Compound & Symmetry & System & Method & Result \\
\hline
CsIr$_{3}$O$_{6}$Rb$_{2}$ & Cm & - & DD-r²SCANH & theoretical E$_{g}$^dir 3.885 eV \\
Ga$_{2}$NbRh$_{3}$ & P4/mmm & using the VRh$_{3}$Ga$_{2}$ cell parameters & mBEEF & near-Fermi-level density of states (DOS, window half-width ≈ 0.2 eV) 0.284 states/eV per atom \\